| crystal | case | method | remark | hydrogen/deuterium diffusion coefficient ratio, DH/DD, at 100 °C | hydrogen/deuterium diffusion coefficient ratio, DH/DD, at 200 °C | hydrogen/deuterium diffusion coefficient ratio, DH/DD, at 300 °C | hydrogen/deuterium diffusion coefficient ratio, DH/DD, at 400 °C |
|---|---|---|---|---|---|---|---|
| H at an interstitial site in amorphous InGaZnO4 formed by cooling at 270 K/ps | 168-atom model no. 2 | r2SCAN + transition-state theory | a learned potential made the glass; not checked against measurements | 2.7 | 2.1 | 1.8 | 1.6 |